hexagonal La₂O₃, F substitutional on O, on the 1a site with 6 La + 6 O neighbours at a mean 2.94 Å
functional: DD-RSH-CAM
remark: this charge state isn't settled
distance from the F atom to its nearest neighbour, La (charge -1): 2.78 Å
displacement of the F atom from the lattice site (charge -1): 0.00 Å